{"compound": "surface reaction Al(C₂H₅)₃_ads → Al(C₂H₅)₂_ads + C₂H₅_ads at the Al/Ir-terminated (110) surface of IrAl", "method": "harmonic transition-state theory on rev-vdW-DF2", "remark": "this method missed its lab check on barriers; a bond is so stretched that an adsorbate may be little more than its pieces; it probably has a faster way to split; no saddle, as the path falls straight to the products", "log10 of the forward rate constant in s⁻¹ (200 °C)": 12.5, "log10 of the forward rate constant in s⁻¹ (300 °C)": 12.5, "log10 of the forward rate constant in s⁻¹ (400 °C)": 12.5}
{"compound": "SiCl4 adsorbed on Si-terminated MnP-type RhSi(011) (axes b < a < c)", "method": "detailed balance with unit sticking on r2SCAN+rVV10//rev-vdW-DF2", "remark": "the same calculation in rev-vdW-DF2 missed its lab check on binding energies", "log10 of the desorption rate constant in s⁻¹ (200 °C)": 10.9, "log10 of the desorption rate constant in s⁻¹ (300 °C)": 11.6, "log10 of the desorption rate constant in s⁻¹ (400 °C)": 12.1}
{"compound": "S vacancy in free-standing puckered monolayer GeS", "method": "r2SCAN+rVV10", "remark": "not checked against measurements", "formation energy when neutral (from α-S) [eV]": 2.04, "formation energy when neutral (Ge-rich) [eV]": 1.72, "formation energy when neutral (S-rich) [eV]": 2.04}
{"compound": "Au2 Sc1", "space_group": "No. 139", "system": "geometry optimized at the r²SCAN level", "method": "HSE", "product ρλ of resistivity and mean free path (constant mean free path, along a) [×10⁻¹⁶ Ω m²]": 15.7, "product ρλ of resistivity and mean free path (constant mean free path, along c) [×10⁻¹⁶ Ω m²]": 20.0, "product ρλ of resistivity and mean free path (constant mean free path, from the conductivity's mean over directions) [×10⁻¹⁶ Ω m²]": 16.9}
{"compound": "gaseous Si(NMe2)2(NEtMe)", "system": "name: bis(dimethylamido)(ethylmethylamido)silicon", "method": "ωB97M-V//ωB97X-D3(BJ)", "remark": "not checked against measurements", "vertical ionization energy [eV]": 6.09, "adiabatic ionization energy [eV]": 4.74, "vertical electron affinity [eV]": 0.14, "adiabatic electron affinity [eV]": 1.16, "anion vertical detachment energy [eV]": 1.88}
{"compound": "theta-Al₂O₃", "system": "aluminum monovacancy (V_Al), energetically preferred configuration in each charge state", "method": "DD-r2SCAN", "remark": "not checked against measurements", "relaxation volume (charge -2, Fermi level at the valence band top) [Å³]": -1.8, "relaxation volume (charge -2, Fermi level at the conduction band bottom) [Å³]": -16.3}
{"compound": "gas-phase reaction Hf(N(CH3)2)3Cp → Hf(N(CH3)2)2Cp + N(CH3)2", "method": "a collision-limit estimate on r2SCAN-D4//PBE0-D3(BJ) with Lindemann falloff", "remark": "not checked against measurements", "log10 of an upper bound on the rate constant in s⁻¹ (300 °C, in 100 Pa of N2)": -11.6}
{"compound": "Pt2 Si1", "space_group": "No. 139", "system": "platinum monovacancy (V_Pt)", "method": "PBEsol + transition-state theory with r2SCAN vibrations", "remark": "the same calculation in r2SCAN missed its lab check on diffusion in compounds", "log10 of the defect's own diffusion coefficient in cm²/s at 300 °C (along c)": -17.2}
{"compound": "bare Ru(0001) slab", "system": "tricarbonyl(trimethylenemethane)ruthenium adsorbed on a full inhibitor layer of bis(dimethylamino)dimethylsilane (bound by SiMe2(NMe2)2 → SiC6H17N2* + ½ H2; 1.9 per nm²), less one molecule per cell,, 1.57 nm² periodic slab model", "method": "transition-state theory on optB88-vdW//r2SCAN+rVV10", "remark": "not checked against measurements; with estimated vibrations", "Arrhenius activation energy of molecular desorption (250 °C) [eV]": 2.52, "log10 of the rate constant of molecular desorption in s⁻¹ (150 °C)": -11.8, "log10 of the rate constant of molecular desorption in s⁻¹ (250 °C)": -6.1, "log10 of the rate constant of molecular desorption in s⁻¹ (350 °C)": -2.2}
{"compound": "substrate-free 1L 2H-MoTe₂ with one Y adatom", "method": "HSE", "remark": "the defect holds the carrier little better than the perfect sheet does; a charge is only barely stable; such values missed their lab check", "transition level above valence band (0/-1) [eV]": 1.47, "transition level below conduction band (0/-1) [eV]": 0.10, "transition level relative to the vacuum level (0/-1) [eV]": -3.74}
{"compound": "amorphous InGaZnO₄ with a low mass density of 5.53 g cm⁻³", "system": "O atom (of a hydroxyl; neighbours In at 2.12 Å (which has 6 O), In at 2.23 Å (5 O), In at 2.58 Å (5 O); H at 0.978 Å; 0.98 Å from the defect) at interstitial H (charge -1; as a hydroxyl; nearest metals Ga at 2.4 Å, In at 2.6 Å, In at 2.7 Å, Ga at 2.7 Å and Ga at 2.9 Å)", "method": "r²SCAN", "remark": "not checked against measurements; a learned potential made the glass; metals trap two of the electrons, and in HSE06 such forms are almost never as stable as charge +1; without the cell's charged background, about 0.2 eV higher per unit of positive charge; with the core hole its sign may differ", "initial-state O 1s binding-energy shift (relative to its element's mean in the defect-free film) [eV]": 0.10, "initial-state O 1s binding-energy shift (relative to the same atom without the defect) [eV]": 0.69}
{"compound": "amorphous In-Ga-Zn oxide (In:Ga:Zn = 1:3:6)", "system": "O atom (bonded to 2 Ga and 1 Zn at 1.81 to 2.02 Å), defect-free, quenched sample 1", "method": "HSE06 on r2SCAN geometries", "remark": "such values missed their lab check; a learned potential made the glass; the sign means little, as η is near 1", "quadrupole coupling C_Q of ¹⁷O [MHz]": -4.27}
{"compound": "bond scission of adsorbed CH₃NH that gives CH₃N* and H* on iridium (111)", "method": "harmonic transition-state theory on optB88-vdW//rev-vdW-DF2", "remark": "the same calculation in rev-vdW-DF2 missed its lab check on barriers", "log10 of the forward rate constant in s⁻¹ (200 °C)": 4.5, "log10 of the forward rate constant in s⁻¹ (300 °C)": 6.1, "log10 of the forward rate constant in s⁻¹ (400 °C)": 7.2, "log10 of the backward rate constant in s⁻¹ (300 °C, per site at unit coverages)": 1.0}
{"compound": "Al2 Ge2 Sr3", "space_group": "No. 71", "system": "crystal structure from r²SCAN, cell edges a, b, c in order of increasing length", "method": "r2SCAN + Boltzmann transport with a constant relaxation time", "remark": "this method missed its lab check on Hall coefficients for a constant mean free path; so anisotropic that a polycrystal's value can lie far from the mean", "ordinary weak-field Hall coefficient at 295 K (negative if electron-like) (field along a) [×10⁻¹⁰ m³/C]": 7.74, "ordinary weak-field Hall coefficient at 295 K (negative if electron-like) (field along b) [×10⁻¹⁰ m³/C]": 0.942, "ordinary weak-field Hall coefficient at 295 K (negative if electron-like) (field along c) [×10⁻¹⁰ m³/C]": 5.76, "ordinary weak-field Hall coefficient at 295 K (negative if electron-like) (averaged over directions) [×10⁻¹⁰ m³/C]": 4.82}
{"compound": "gas-phase reaction [ZnCl(NH2)]2 → 2 ZnCl(NH2)", "method": "CCSD(T)//PBE0-D3(BJ)", "remark": "not checked against measurements", "dissociation enthalpy at 298 K [kJ/mol]": 175.7}
{"compound": "porous OSG (SiCOH) with CH3/Si = 2/3 (Si₂₇C₁₈O₄₅H₅₄ cell)", "system": "one triplet O2 molecule, transition state with closest guest–host pair O···H at 2.81 Å, in one cell's bottleneck centred 2.79 Å from the nearest atom of the glass without the guest", "method": "r2SCAN+rVV10", "remark": "the glass is a bond-switching model; the search can miss sites where the gas takes an electron or reacts; the top is approximate, as no saddle converged", "harmonic wavenumber of the guest with the glass held still (highest mode) [cm-1]": 1640, "harmonic wavenumber of the guest with the glass held still (2nd highest mode) [cm-1]": 50, "harmonic wavenumber of the guest with the glass held still (3rd highest mode) [cm-1]": 40}